First-principles data

Compound, Symmetry, Case, Functional, Bulk modulus [GPa], measured
hexagonal SnSSe, P-6m2, on the lattice of WSSe, PBE+D3(BJ), 72, -
β-HgS, -, -, PW91, 51, "HgS (cinnabar): bulk modulus 19.4 GPa (isothermal, powder XRD)"
monoclinic Li2NiHfS4, P2/m, -, PET-OMat-S (machine-learned potential), 51, -
monoclinic Mg2CdZnS4, Pm, -, MACE-MPA-0 (machine-learned potential), 56, -